At the r2SCAN meta-GGA level, O_i in amorphous InGaZnO₄ generated with a cooling rate of 270 K/ps (at a site where it rests at charge 0 as a peroxide ion, with O bonded to Zn at 1.94 Å, Zn at 1.98 Å, and O bonded to Zn at 1.93 Å, In at 2.15 Å, Fermi level at the conduction band minimum, against ½O2) (remark: a learned potential made the glass; not checked against measurements, and a related check on crystals missed; one site in one model; includes a lasting rearrangement of the glass) shows a defect formation energy E^f[X^q] for q = -2 of -0.53 eV.